{"formula": "trigonal Cd6S2SeTe3", "sg": "P31m", "xc": "DFT (LDA)", "remark": "doubtful: the gap is so narrow that the bands may be crossed or inverted", "computed VBM–CBM gap [eV]": 0.08}
{"formula": "ScSr2VO6", "sg": "P4/mmm", "xc": "DFT-PBEsol", "computed VBM–CBM gap [eV]": 0.00}
{"formula": "wurtzite cadmium(II) selenide", "sg": "P63mc", "xc": "DFT (r2SCAN)", "computed VBM–CBM gap [eV]": 1.08, "observed": "band gap 1.7 eV (300 K)"}
{"formula": "tetragonal O8Sn3Ti", "sg": "I-42m", "xc": "LAK", "computed VBM–CBM gap [eV]": 2.84}
{"formula": "monoclinic Ca5CdO6", "sg": "Cm", "xc": "revTPSS", "computed VBM–CBM gap [eV]": 2.40}
{"formula": "BaPbZr2O6", "sg": "Cmcm", "xc": "DFT (r2SCAN)", "computed VBM–CBM gap [eV]": 3.48}
{"formula": "SrCaZr2O6", "sg": "P4/mmm", "xc": "PW91", "computed VBM–CBM gap [eV]": 3.33}
{"formula": "orthorhombic Mg5O6Zn", "sg": "Cmmm", "xc": "HSE06@PBE", "computed VBM–CBM gap [eV]": 4.75}
{"formula": "rhombohedral C2HfN5Ti6", "sg": "R3m", "xc": "DFT-PBEsol", "computed VBM–CBM gap [eV]": 0.00}
{"formula": "trigonal NbSe2Te2W", "sg": "P3m1", "xc": "DFT (LDA)", "computed VBM–CBM gap [eV]": 0.00}
{"formula": "Al3GaTe4", "sg": "I422", "case": "at 6 GPa", "xc": "HSE03", "remark": "doubtful: the step to a band edge, which was taken from another method's bands, may not hold here", "computed VBM–CBM gap [eV]": 0.00}
{"formula": "monoclinic CaNa2S4Zr", "sg": "Pc", "xc": "hybrid DFT (HSE06)", "computed VBM–CBM gap [eV]": 2.73}
{"formula": "orthorhombic Al4GaSb5", "sg": "Imm2", "case": "(100) biaxial strain, ε = +0.75%", "xc": "HSE06@PBE", "remark": "doubtful: the k-mesh, or the interpolation on it, may be too coarse", "computed VBM–CBM gap [eV]": 1.54, "observed": "Al0.8Ga0.2Sb (alloy, F-43m): band gap 1.49 eV (300 K, cast ingot, p-type 8.6e17 to 2.8e18 cm-3, optical)"}
{"formula": "GeSiO4", "sg": "P-421m", "case": "+1.5% uniaxial strain along [001], other dimensions held", "xc": "WC", "computed VBM–CBM gap [eV]": 2.67}
{"formula": "orthorhombic C3NbTa2", "sg": "Immm", "xc": "revPBE", "computed VBM–CBM gap [eV]": 0.00}
{"formula": "cubic dipotassium hexachlorotungstate", "sg": "Fm-3m", "xc": "HSE06+D3(BJ)", "computed VBM–CBM gap [eV]": 0.00}
{"formula": "cubic caesium tin iodide", "sg": "Pm-3m", "case": "same cell size and shape as CsGeI3", "xc": "hybrid DFT (HSE06)", "computed VBM–CBM gap [eV]": 0.00}
{"formula": "trigonal GeSi5", "sg": "P3m1", "case": "external pressure of 2 GPa", "xc": "DFT-PBE", "computed VBM–CBM gap [eV]": 0.51}
{"formula": "WC-type niobium(III) nitride", "case": "uniaxial strain ε = +3% along [1-100]", "xc": "DFT-PBE", "computed VBM–CBM gap [eV]": 0.00, "observed": "unstrained NbN (δ, cubic, Fm-3m): band gap 0 eV (a metal, no gap)"}
{"formula": "rhombohedral AlAsGaN", "sg": "R3m", "case": "+1.5% (0001) biaxial strain, out-of-plane dimension fixed", "xc": "DFT (r2SCAN)", "computed VBM–CBM gap [eV]": 0.00}
{"formula": "orthorhombic CO6Sn2", "sg": "C222", "xc": "DFT-PBE", "computed VBM–CBM gap [eV]": 1.56}
{"formula": "monoclinic HfO8TiZr2", "sg": "Cm", "xc": "DFT-PBE", "computed VBM–CBM gap [eV]": 2.89}
{"formula": "antifluorite Rb2Se", "sg": "Fm-3m", "xc": "PBE0", "computed VBM–CBM gap [eV]": 3.45}
{"formula": "tetragonal GeSi3", "sg": "P-4m2", "case": "(100) biaxial strain, ε = -1.5%", "xc": "B3LYP", "computed VBM–CBM gap [eV]": 1.60}